Calculated properties

PET-MAD-S 1.6 (machine-learned potential) predicts that an ultrathin sheet of HfZrO4 (+1% in-plane uniaxial strain perpendicular to the shortest lattice vector) has a ΔE vs. the undeformed cell of 1.491 meV atom⁻¹ and a uniaxial membrane stress (negative in compression) of 1.554 N/m.

MACE-MPA-0 (machine-learned potential) gives Mo2CoNiSi2 [R-3m] (+2% biaxial strain in the (0001) plane, other dimensions held) (remark: doubtful: it relaxed to a cell whose proportions differ from the given one's by over 8%) a ΔE vs. the undeformed cell of 10.99 meV atom⁻¹ and a mean in-plane stress (negative in compression) of 5.899 GPa.

PET-OMat-S (machine-learned potential) gives an ultrathin sheet of MnGa2S4 (isotropic in-plane strain of +1.5%) a ΔE vs. the undeformed cell of 2.939 meV atom⁻¹ and a mean in-plane 2D stress (positive = tensile) of 1.785 N/m.

PBEsol predicts that cubic perovskite CsCaF3 (+1% biaxial strain parallel to (001)) has a ΔE vs. the undeformed cell of 1.198 meV atom⁻¹ and a mean in-plane stress (negative in compression) of 1.146 GPa.

PBE predicts that BeNi [Pm-3m] (-1.6% biaxial strain in the (001) plane) (remark: doubtful) has a ΔE vs. the undeformed cell of 1.338 meV atom⁻¹.

PET-MAD-S 1.6 (machine-learned potential) predicts that WO3 [P4/nmm] (+1% uniaxial strain along [110]) has a ΔE vs. the undeformed cell of 1.968 meV atom⁻¹ and a σ_uniaxial (tensile > 0) of 4.410 GPa.

r2SCAN predicts that La3YO6 [Pm] (-1.5% biaxial strain parallel to (001)) has a ΔE vs. the undeformed cell of 2.719 meV atom⁻¹ and a mean in-plane stress (negative in compression) of -1.751 GPa.

MACE-MPA-0 (machine-learned potential) predicts that TaNbCo6 [P4/mmm] (+1% uniaxial deformation along [100]) has a ΔE vs. the undeformed cell of 0.802 meV atom⁻¹ and a σ_uniaxial (tensile > 0) of 2.118 GPa.

GFN1-xTB (tight binding) gives In4AsN3 [P-43m] (-1.5% uniaxial deformation along [001]) a ΔE vs. the undeformed cell of 0.651 meV atom⁻¹ and a σ_uniaxial (tensile > 0) of -0.703 GPa.

RPBE gives BaSiO3 [Amm2] (+2% biaxial strain in (001), no Poisson relaxation) a ΔE vs. the undeformed cell of 7.675 meV atom⁻¹ and a mean in-plane stress (negative in compression) of 4.132 GPa.

SevenNet-0+D3(BJ) (machine-learned potential) predicts that Sb2OSe2 [P4/nmm] (-2% uniaxial strain along [100]) has a ΔE vs. the undeformed cell of 1.400 meV atom⁻¹ and a σ_uniaxial (tensile > 0) of -0.999 GPa.

GFN1-xTB (tight binding) gives zinc-blende InP [F-43m] (+2.4% biaxial strain parallel to (110)) a ΔE vs. the undeformed cell of 10.61 meV atom⁻¹ and a mean in-plane stress (negative in compression) of 2.648 GPa.

PBEsol predicts that In2GeSiO7 [Cm] (-2.25% biaxial strain in (001), no Poisson relaxation) (remark: doubtful) has a ΔE vs. the undeformed cell of 12.10 meV atom⁻¹.

WC predicts that low quartz (SiO2) (-2% uniaxial deformation along [0001]) has a ΔE vs. the undeformed cell of 1.674 meV atom⁻¹ and a σ_uniaxial (tensile > 0) of -1.859 GPa.

PET-OMAD-S (machine-learned potential) gives PbGe [F-43m] (-0.8% uniaxial strain along [111]) a ΔE vs. the undeformed cell of 0.331 meV atom⁻¹ and a σ_uniaxial (tensile > 0) of -0.394 GPa.

PBEsol gives Sn5Ge11 [Pm] (+0.8% biaxial strain parallel to (001)) a ΔE vs. the undeformed cell of 1.175 meV atom⁻¹ and a mean in-plane stress (negative in compression) of 1.021 GPa.

PBE gives Sc3InGaN5 [I4mm] (+0.5% uniaxial deformation along [001]) a ΔE vs. the undeformed cell of 0.204 meV atom⁻¹ and a σ_uniaxial (tensile > 0) of 1.095 GPa.

PBEsol predicts that Ta2Si [I4/mcm] (+2% biaxial strain in (100), no Poisson relaxation) (remark: doubtful: it includes the strain energy of another functional's geometry) has a ΔE vs. the undeformed cell of -1.810 meV atom⁻¹.

r2SCAN predicts that InGaAl2As2Sb2 [Pm] (+2.4% biaxial strain in (001), no Poisson relaxation) has a ΔE vs. the undeformed cell of 12.59 meV atom⁻¹ and a mean in-plane stress (negative in compression) of 2.942 GPa.

MACE-MPA-0 (machine-learned potential) gives IrPdGeSi [Pm] (-2.4% biaxial strain parallel to (100)) a ΔE vs. the undeformed cell of 15.98 meV atom⁻¹ and a mean in-plane stress (negative in compression) of -7.113 GPa.

r2SCAN predicts that cubic BaTiO3 [Pm-3m] (+3.6% shear strain between [001] and [110]) has a ΔE vs. the undeformed cell of 6.806 meV atom⁻¹ and a shearing stress of 4.754 GPa.

PBEsol predicts that BaSrTi2O6 [P4mm] (+3% biaxial strain in the (001) plane) has a ΔE vs. the undeformed cell of 20.99 meV atom⁻¹ and a mean in-plane stress (negative in compression) of 9.139 GPa.

PBE+D3(BJ) gives ZrBr3 [P63/mcm] (+2.4% biaxial strain parallel to (11-20)) a ΔE vs. the undeformed cell of 5.431 meV atom⁻¹ and a mean in-plane stress (negative in compression) of 1.123 GPa.

PBEsol gives Al2NP [P3m1] (+2.4% biaxial strain parallel to (0001)) a ΔE vs. the undeformed cell of 11.94 meV atom⁻¹ and a mean in-plane stress (negative in compression) of 5.173 GPa.

PET-OMAD-S+D3(BJ) (machine-learned potential) gives MgZn4CdO6 [P3m1] (+1.6% biaxial strain in (0001), no Poisson relaxation) a ΔE vs. the undeformed cell of 5.566 meV atom⁻¹ and a mean in-plane stress (negative in compression) of 4.409 GPa.

SevenNet-0 (machine-learned potential) predicts that CuSeO4 [Cmcm] (-1.5% uniaxial strain along [100]) has a ΔE vs. the undeformed cell of 0.895 meV atom⁻¹ and a σ_uniaxial (tensile > 0) of -1.522 GPa.

LDA predicts that CoNiSi4 [C2/m] (+3% biaxial strain in (001), no Poisson relaxation) has a ΔE vs. the undeformed cell of 27.52 meV atom⁻¹ and a mean in-plane stress (negative in compression) of 10.98 GPa.

SevenNet-0 (machine-learned potential) gives Pb5SiC2 [P3m1] (+1.5% biaxial strain parallel to (0001)) a ΔE vs. the undeformed cell of 2.759 meV atom⁻¹ and a mean in-plane stress (negative in compression) of 1.160 GPa.

HSE06 predicts that In2Ga2SSe3 [P3m1] (-3% uniaxial deformation along [11-20]) (remark: doubtful: it includes the strain energy of another functional's geometry) has a ΔE vs. the undeformed cell of 8.824 meV atom⁻¹.

MACE-MPA-0 (machine-learned potential) predicts that Ta3AlC2 [P63/mmc] (+2.4% biaxial strain parallel to (0001)) has a ΔE vs. the undeformed cell of 20.78 meV atom⁻¹ and a mean in-plane stress (negative in compression) of 10.17 GPa.

PBEsol gives In3Ga2AlSb6 [Cm] (+1.5% biaxial strain parallel to (001)) a ΔE vs. the undeformed cell of 4.091 meV atom⁻¹ and a mean in-plane stress (negative in compression) of 1.390 GPa.

MACE-MPA-0 (machine-learned potential) predicts that ZrTi3Si4 [Pm] (strained +3.6% in shear between [100] and [010]) has a ΔE vs. the undeformed cell of 5.129 meV atom⁻¹ and a shearing stress of 2.922 GPa.